Computed values

Q: What does rev-vdW-DF2//r²SCAN+rVV10 give for the reaction AsH2C(CH3)3(g) → AsHC(CH3)3* + H* (dissociative adsorption) at two neighbouring top atoms (bare Si and bare Si) on H-terminated Si(111) except at the reaction site (1.15 nm² supercell) (remark: not checked against measurements)?
A: The reactant adsorption energy (negative if bound) is -1.27 eV and the reaction energy relative to the separated reactants is -2.72 eV.

Task: estimate the DFT (r2SCAN) result for near-interface N_O in an a-Al2O3/a-InGa3Zn2O8 stack (layer: amorphous InGa3Zn2O8, distance from interface 1: 2.5 Å, bonded atoms: 2 Ga + 2 Zn) (remark: one site in one model; a metastable level in HSE06; the glass itself may hold the carrier; the same calculation in HSE06 missed its lab check).
Answer: (0/-1) charge transition level above the VBM of amorphous InGa3Zn2O8 0.79 eV

Task: estimate the DFT (r2SCAN) result for an O atom (of a hydroxyl; neighbours Ga at 1.90 Å (which has 4 O), Ga at 2.15 Å (6 O), In at 2.59 Å (5 O); H at 0.986 Å; 0.99 Å from the defect) at interstitial H (charge +1; as a hydroxyl; nearest metals Ga at 2.3 Å, Ga at 2.7 Å, In at 2.7 Å, Ga at 2.8 Å and Ga at 2.9 Å) in amorphous ternary oxide containing indium and gallium in a mole ratio of 1 to 2 (remark: such values missed their lab check; a learned potential made the glass; includes a lasting rearrangement of the glass).
Answer: ¹⁷O quadrupolar coupling constant C_Q 5.80 MHz and quadrupole asymmetry parameter η 0.65

Q: What does DFT-PBEsol give for the band of the C-C stretch of CH bonded to two C and Ru (the lower in wavenumber of 2 such; one mode per cell) at the reacting site after the step RuCp2 → Ru(C5H5)* + C5H5* on bare Mo(110) (1.1 nm² cell) (remark: not checked against measurements; the product may have lower forms)?
A: The per-cell infrared absorption intensity for light polarized normal to the surface is 2.6 km/mol.

Task: estimate the DD-PBE0 on HSE06 geometries result for a pair made of a sulfur atom occupying an oxygen lattice site and a nitrogen atom occupying an oxygen lattice site (S_O–N_O) in α-quartz silicon dioxide (charge 0, spin 1/2, about C1 symmetry, nucleus: S with 2 Si at 2.09 Å, part of the defect, 2.78 Å from the atom with the most spin) (remark: the isotropic part lacks core polarization).
Answer: isotropic hyperfine parameter a for ³³S 32.6 MHz and dipolar part T of the ³³S hyperfine tensor (A∥ = A_iso + 2T) 13.2 MHz

Q: What does ωB97M-V/C-PCM//B3LYP-D4 give for the aqueous GeH(SiH3)2-SiH3 + HF + H3O⁺ reaction (Ge–Si cleavage, SiGe cluster model) (3 explicit H2O added, c(etchant) = 1 mol/L, etchant parts already associated, dissociative) (remark: this method missed its lab check; ωB97M-V's barriers for Ge and SiGe are far above those from measured etch rates)?
A: The maximum Gibbs energy rise from the reactants or any minimum to a later transition state at 25 °C is 191.9 kJ mol⁻¹ and the log10(k_Eyring/s⁻¹) per bond at 25 °C with 1 mol/L pre-associated etchant is -20.8.

Task: estimate the r²SCAN with a full core hole result for an O atom (neighbours Ga at 1.86 Å (which has 4 O), Zn at 1.97 Å (5 O), Zn at 2.03 Å (4 O), Zn at 2.07 Å (4 O)) in amorphous 1:3:6 indium-gallium-zinc oxide (quenched structure 6, no defects, broadening of 1 eV, energy axis shifted so the ZnO peak matches experiment) (remark: not checked against measurements; a learned potential made the glass).
Answer: peak photoabsorption cross section in the single-peaked O K-edge spectrum 1.24 Mb

Task: estimate the LAK on r²SCAN geometries result for a Ga atom (with a share of the trapped electrons; neighbours O at 1.87, 1.89 and 1.93 Å; nearest metal In at 2.69 Å; 1.6 Å from the defect) at an O vacancy (charge 0; the missing O was bonded to 1 In and 2 Ga; nearest metals Ga at 1.6 Å, In at 1.7 Å, Ga at 2.8 Å, Ga at 3.2 Å and Ga at 3.6 Å) in amorphous 2:3:1 indium-gallium-zinc oxide (remark: such values missed their lab check; a learned potential made the glass; includes a lasting rearrangement of the glass).
Answer: ⁷¹Ga NMR quadrupolar coupling parameter C_Q -14.7 MHz and quadrupole asymmetry parameter η 0.37

Q: What does rev-vdW-DF2 give for the sublimation 1/2 Ca2(iPr-guan)4(s) → CaC18H40N6(g) (molecular crystal, sp. gr. P-1, Z(primitive) = 2, assumed isotypic with the Sr analogue) (remark: this method missed its lab check on differences between like compounds; this functional's sublimation energies depend on the pseudopotentials)?
A: The electronic sublimation energy (no vibrational corrections) is 186.3 kJ mol⁻¹ and the ΔH_sub(298 K) estimated as ΔE_static − 2RT is 181.3 kJ mol⁻¹.

Q: What does r²SCAN+rVV10 give for Ce-doped layered hexagonal Zn0.67Mg0.33O with charge-compensating cation vacancies (Ce on 4.17%, vacancies on 4.17% of cation sites), layers held flat (0 GPa, Zn28Mg16Ce2O48 quasirandom supercell, single configuration) (remark: not checked against measurements)?
A: The unit-cell dimension a is 3.460 Å and the c lattice parameter is 4.389 Å.

Task: estimate the PBEsol on HSE06 geometries result for a pair made of a nitrogen atom occupying an oxygen lattice site and a lithium atom occupying a gallium lattice site (N_O–Li_Ga) in β-gallia (space group C2/m, No. 12) (charge +1, spin 1, on the Ga site with 4 O at a mean 1.84 Å and the O site with 3 Ga at a mean 1.91 Å, about C1 symmetry, nucleus: N with 1 O at 1.27 Å, 1 Ga at 2.20 Å and 1 Li at 2.36 Å, part of the defect and with the most spin).
Answer: isotropic part of the nitrogen-14 hyperfine tensor 21.4 MHz, axial part b of the ¹⁴N hyperfine interaction (A∥ = a_iso + 2b) -18.0 MHz, e²Qq/h (¹⁴N) 2.22 MHz and spin density integrated over the atom's Voronoi cell 1.297 electrons

Task: estimate the DFT-PBEsol result for zinc blende AlN with B on 12.5% of the cation sites and Gd on 12.5% of the cation sites (stress-free, one quasi-random Al36B6Gd6N48 cell) (remark: not checked against measurements).
Answer: energy above the wurtzite phase 39.4 meV per formula unit

Task: estimate the DFT (r2SCAN) result for a Ga atom (bonded to 5 O; 3.88 Å from the defect) at interstitial H (charge +1; as a hydroxyl; nearest metals Ga at 2.2 Å, Ga at 2.5 Å, In at 2.6 Å, Ga at 2.8 Å and Ga at 3.0 Å) in amorphous ternary oxide containing indium and gallium in a mole ratio of 1 to 5 (remark: such values missed their lab check; a learned potential made the glass).
Answer: ⁷¹Ga NMR quadrupolar coupling parameter C_Q 24.8 MHz and quadrupole asymmetry parameter η 0.57

Q: What does r²SCAN+rVV10 give for GaN (wurtzite), Mg content 12.5% and Ge content 12.5% of cation sites (zero stress, one Ga36Mg6Ge6N48 SQS supercell, coherent switching path through the planar layered-hexagonal structure)?
A: The V/N_cation at the transition state is 22.13 Å³, the axial ratio c/a of the saddle-point configuration is 1.381 and the theoretical bandgap energy (at the transition state) is 1.5 eV.

Q: What does r²SCAN on r²SCAN+rVV10 geometries give for a C atom (bonded to 3 H and In; C-In 2.16 Å) of intact adsorbed InMe3 on bare monoclinic ZrO2(-111) (coverage 0.75 per nm²)?
A: The initial-state Bader charge of C (no core hole) is -0.38 e, the C Bader charge (core-hole state, incl. hole charge) is -1.20 e and the increase in the adsorbate's Bader electron population with the core hole (an overestimate of the charge transfer) is 0.12.

Task: estimate the HSE06 on r²SCAN geometries result for an O atom (bonded to 1 In, 1 Ga and 1 Zn; 3.33 Å from the defect) at an O vacancy holding one H (charge +1; as H on metal; the missing O was bonded to 2 In and 2 Zn; nearest metals Zn at 2.0 Å, In at 2.1 Å, In at 2.4 Å, Zn at 2.5 Å and Zn at 3.5 Å) in amorphous In-Ga-Zn oxide (In:Ga:Zn = 2:1:3) (remark: such values missed their lab check; a learned potential made the glass).
Answer: ¹⁷O quadrupolar coupling constant C_Q 3.27 MHz